Simulation summary

S substituting on the Cu site at the (211) twin interface in the θ phase CuAl2 (areal solute density 1/0.74 nm⁻²) was studied in PBEsol (remark: not checked against measurements; the solute relaxes over 1 Å off that site), where its segregation energy from a substitutional site in bulk CuAl2 (negative if bound) (most stable site) equals -0.59 eV.